First-principles data

- Mo3 Si1 [Pm-3n, no. 223], Cr3Si-type structure, in tension along [111], other stresses relaxed: DFT-PBEsol (remark: the same calculation in r2SCAN missed its lab check) ideal tensile strength (first peak of the true stress) 31.8 GPa
- ligand exchange [Ge(OH)6]²⁻ + C2H4O3 → [Ge(C2H2O3)(OH)4]²⁻ + 2 H2O in water, ligand, in any protonation state: glycolate: ωB97M-V/SMD//B3LYP-D4 with no outer waters (remark: not checked against measurements, and ωB97M-V/SMD's mean absolute error on binding constants is 9.3 log units) log10 of the equilibrium constant at 25 °C 15.6, standard Gibbs energy of reaction at 25 °C -88.9 kJ/mol
- bare GaN(10-10), N atom (bonded to N, and to N of the surface) of intact adsorbed N2O, coverage 1.01 per nm²: r2SCAN on r2SCAN+rVV10 geometries Bader charge of N (ground state) -0.16 e, Bader charge of N (with the core hole, counting its charge) -0.42 e, adsorbate's gain of Bader electrons with the core hole (which overstates the charge transfer) 0.57
- the gas-phase silylation Ni(tmeda)Cl2 + SiH2Cl2 → Ni(SiHCl2)(tmeda)Cl + HCl, tmeda: tetramethylethylenediamine: PW6B95-D3(BJ)//ωB97X-D3(BJ) (ωB97X-V for some structures) (remark: not checked against measurements) activation enthalpy at 298 K (from separated reactants, triplet path) 118.0 kJ/mol
- cristobalite-like GeSe2 [I-42d, no. 122], rhenium dopant on a germanium site: DFT-HSE06 emission width at 300 K (electron capture at charge +1) 0.27 eV
- hydrogenated a-Si containing 10 atomic percent hydrogen (represented by H12Si108), reaction Si-H + HBr → Si-Br + H2 of one molecule with one Si-H bond, at one 1.49 Å bond picked for a low transition state, with the attacked Si bonded to H at 1.49, Si at 2.32, Si at 2.32 and Si at 2.35 Å, and the leaving H to 1 Si: PBE0-D3(BJ) on r2SCAN+rVV10 geometries (remark: a learned potential made the glass; the highest of 3 saddles; a higher saddle may lie on the way) calculated gap of the cell at Γ (at the transition state) 2.18 eV
- β-Si3N4(0001) covered with NH2 (6.0 nm⁻²) and NH (6.0 nm⁻²), gain peak (mostly the scissor of NH2 bonded to Hf) in the infrared difference spectrum (after less before, reacting groups only, field normal to the surface, 20 cm-1 line width) of the step N-Hf(NH2)(NEtMe)2* + NH3 → N-Hf(NH2)2(NEtMe)* + HNEtMe (earlier: Hf(NEtMe)4 binds at N-H and loses NEtMe as HNEtMe, then NH3 replaces the grafted group's NEtMe with NH2, releasing HNEtMe), 1.5 nm² cell: r2SCAN+rVV10 (remark: such values missed their lab check in r2SCAN+rVV10; the product may have lower forms) harmonic wavenumber 1528 cm-1
- C on O's site with added H near the interface of amorphous SiO2 on amorphous InGaZnO4, 6.4 Å into the amorphous InGaZnO4 from interface 2: TASK (remark: one site in one model; shallow levels aren't counted; includes a wider rearrangement of the stack; its depth differs with its charge) stable charge with the Fermi level at the VBM of amorphous InGaZnO4 7 e, stable charge with the Fermi level at the CBM of amorphous InGaZnO4 3 e
- Al1 N1, pair made of a sulfur dopant on a nitrogen site and a nitrogen vacancy, charge -1, spin 1/2, about C1 symmetry, nucleus: N with 4 Al at 1.86 to 1.97 Å, 4.7 Å from the atom with the most spin: PBEsol on HSE06 geometries isotropic ¹⁴N hyperfine coupling a 22.4 MHz, axial ¹⁴N hyperfine coupling b (A∥ = a + 2b) 1.72 MHz, quadrupole coupling eQVzz/h of ¹⁴N -0.42 MHz, net spin on the atom (in its Voronoi cell) 0.043 electrons
- Cd occupying Al lattice sites at the Σ7 (321)[-111] symmetric tilt grain boundary in fcc Al, one Cd atom per 0.30 nm² of boundary, pulled along its normal at 0 K with the lateral lattice held, 52-site bicrystal 4.9 Å across at its narrowest with boundaries 14 Å apart: DFT-r2SCAN mean lateral stress (at the highest normal stress, tension positive) 4.4 GPa, shear stress on the boundary plane (at the highest normal stress) 0.0 GPa
- initially bare monoclinic HfO2(-111), then modified (O replaced by 2 Br: 0.8 per nm²), recoil ejection of HfBr from the surface, kick along the outward normal to the group HfBr as a whole with ligands that it shared with its neighbours, which has 6 Hf-O and 1 Br-Hf bonds to the surface and whose Hf lies 2.67 Å below the highest atom, 1.31 nm² cell at 0 K, one trajectory after a recoil of 20.61 eV: r2SCAN molecular dynamics gain in potential energy (at 14.54 fs) 2.00 eV, gain in potential energy (at 29.54 fs) 4.22 eV, gain in potential energy (at 43.29 fs) 5.82 eV, gain in potential energy (at 60.76 fs) 7.75 eV, gain in potential energy (at 78.48 fs) 9.33 eV, gain in potential energy (at 99.48 fs) 10.68 eV
- gas-phase dissociative ionization e⁻ + Mo(NtBu)Br → Mo(NtBu) + Br⁺ + 2 e⁻: CCSD(T)//ωB97X-D3(BJ) (remark: not checked against measurements; some of this molecule's thresholds have a large triples correction; a ground state's spin is unsure; spin-contaminated) thermochemical threshold energy at 0 K 16.02 eV
- otherwise clean Si(001)-2×1, band of the bend of SiH bonded to three Si (2 modes per cell) at the reacting site before the step Br* + H* → HBr(g) (at the two atoms of one dimer (Si-Br and Si-H)), 2.4 nm² cell: r2SCAN+rVV10 (remark: not checked against measurements) infrared intensity (per cell, field normal to the surface) 0.0 km/mol
- hafnon (HfSiO4), pair made of an aluminum dopant on a silicon site and a nitrogen dopant on an oxygen site, charge +3, spin 1/2, about C1 symmetry, nucleus: Hf with 8 O at 2.07 to 2.64 Å, 3.44 Å from the atom with the most spin: DFT-HSE06 net spin on the atom (in its Voronoi cell) 0.011 electrons, net p spin on the atom (in its PAW sphere) 0.001 electrons, net d spin on the atom (in its PAW sphere) 0.007 electrons
- the reaction Ru(Me-amd)2(CO)2* + O* → Ru(Me-amd)(CO)2* + CH3NC(CH3)(O)NCH3* on Ru(0001), Me-amd: N,N'-dimethylacetamidinate: optB88-vdW//rev-vdW-DF2 (remark: the same calculation in rev-vdW-DF2 missed its lab check; the saddle is only one stage's, and another may be higher; the barrier may be far too high, as the path may not begin at the reactant's lowest pose; DFT didn't follow the whole path) activation barrier from the separately adsorbed reactants 2.37 eV
- diamond:As (Fd-3m host, 1.56% As occupancy of the C sites, 2.8×10²¹ dopants per cm³), periodic array of neutral dopants, at the undoped r2SCAN lattice, no spin-orbit coupling: LAK on r2SCAN geometries (remark: the same calculation in HSE06 missed its lab check; the Fermi level is uncertain) Fermi level above the valence band edge 4.918 eV